Crystal  Symmetry  Case  Method  Remark  Result
La3In2Ga3O12  Ia-3d  -  r²SCAN  -  V/N 13.6 Å³/atom
Ta10Ni2Rh3 (301)  Pnnm  no spin  r²SCAN  -  workfunction 3.94 eV
KGdCu8Mg2Si4Te4Se12  Pm  -  HSE  -  calculated bandgap energy 1.58 eV
NaBaAl3N4 (01-1)  P-1  -  r²SCAN  about 1.2 eV more on a face of like energy  χ (semilocal DFT) -0.69 eV; ionisation potential from a semi-local functional 2.46 eV